V4PbSiN2 (P2/m) by r2SCAN meta-GGA => Debye temperature ΘD from the average sound velocity 311.5 K
Cs3TcO4 (I-42m) by DFT-LDA (remark: doubtful: it includes the strain energy of another functional's geometry) => E_f -1.8 eV per atom
Ti2CoCu (P4/mmm), on the lattice of Ti2CoAu by PBEsol+SOC => density of electronic states g(E) within roughly 0.2 eV on either side of the Fermi level 1.397 states/eV per atom, largest on-site spin moment 0.749 μ_B, largest single-atom μ_orb (magnitude) 0.039 μ_B
ordered Mg0.8Zn0.2Se0.2Te0.8 (I-4m2) by vdW-DF2 => E_f -1.0 eV per atom